PBEsol, with HSE06's band energies predicts that wurtzite BeO (P63mc) has an n-type weighted mobility μn(md*/m0)^(3/2) of 200 cm²/Vs and a c-axis electron mobility (tetragonal, trigonal or hexagonal) of 450 cm²/Vs. PBEsol, with HSE06's band energies predicts that CaGa2P2 (P63/mmc) has an n-type weighted mobility μn(md*/m0)^(3/2) of 320 cm²/Vs, a weighted hole mobility μ(m*_DOS/me)^(3/2) of 83 cm²/Vs, a μp in the basal plane of a uniaxial (tetragonal, trigonal or hexagonal) crystal of 410 cm²/Vs, a c-axis electron mobility (tetragonal, trigonal or hexagonal) of 46 cm²/Vs and an ambipolar charge-carrier mobility (μ_amb) of 285 cm²/Vs. PBEsol, with HSE06's band energies gives CaIn2P2 (P63/mmc) an n-type weighted mobility μn(md*/m0)^(3/2) of 150 cm²/Vs, a weighted hole mobility μ(m*_DOS/me)^(3/2) of 79 cm²/Vs, a μp in the basal plane of a uniaxial (tetragonal, trigonal or hexagonal) crystal of 130 cm²/Vs, a c-axis electron mobility (tetragonal, trigonal or hexagonal) of 400 cm²/Vs and an ambipolar charge-carrier mobility (μ_amb) of 340 cm²/Vs. PBEsol, with HSE06's band energies predicts that chalcopyrite BeSnAs2 (I-42d) has an n-type weighted mobility μn(md*/m0)^(3/2) of 190 cm²/Vs, a weighted hole mobility μ(m*_DOS/me)^(3/2) of 120 cm²/Vs, a μp in the basal plane of a uniaxial (tetragonal, trigonal or hexagonal) crystal of 810 cm²/Vs, a c-axis electron mobility (tetragonal, trigonal or hexagonal) of 82 cm²/Vs and an ambipolar charge-carrier mobility (μ_amb) of 460 cm²/Vs. PBEsol, with HSE06's band energies predicts that Li2MgSiTe4 (I-42m) has an n-type weighted mobility μn(md*/m0)^(3/2) of 74 cm²/Vs and a c-axis electron mobility (tetragonal, trigonal or hexagonal) of 110 cm²/Vs. PBEsol, with HSE06's band energies predicts that BeZnSi2As4 (I-4) has an n-type weighted mobility μn(md*/m0)^(3/2) of 430 cm²/Vs and a c-axis electron mobility (tetragonal, trigonal or hexagonal) of 420 cm²/Vs. PBEsol, with HSE06's band energies predicts that CdI2-type SiS2 (P-3m1) has an n-type weighted mobility μn(md*/m0)^(3/2) of 330 cm²/Vs and a c-axis electron mobility (tetragonal, trigonal or hexagonal) of 10 cm²/Vs.